First-principles data

We ran r2SCAN+rVV10 on silicon-doped tetragonal HfO2 (P42/nmc) with 6.25% of cation sites taken by Si and 1.56% of O sites empty without charge compensation (stress-free, one quasi-random Hf30Si2O63 cell) (remark: the tetragonal cell is distorted, and is tetragonal only on average) and found that its mean Born charge of silicon is 3.87 e, its mean Born charge of hafnium is 5.16 e and its mean Born charge of oxygen is -2.58 e.
When monoclinic (P21/c) ZrO2 with Si on 12.5% of the cation sites, with the dopants filling adjacent cation planes in turn, normal to the polar phase's a axis (stress-free, Zr28Si4O64 cell) is calculated with r2SCAN+rVV10 (remark: the monoclinic phase is strongly distorted), the mean Born charge of silicon is 4.12 e, the mean Born charge of zirconium is 5.26 e and the mean Born charge of oxygen is -2.56 e.
When P21/c Hf0.5Zr0.5O2 with 6.25% of the cations replaced by Si (clamped to the polar phase's (111) plane at -2% biaxial strain, in its own lowest orientation, one quasi-random Hf15Zr15Si2O64 cell) is calculated with r2SCAN+rVV10 (remark: the monoclinic phase is strongly distorted), the mean Born charge of silicon is 4.14 e, the mean Born charge of hafnium is 5.19 e, the mean Born charge of zirconium is 5.26 e and the mean Born charge of oxygen is -2.58 e.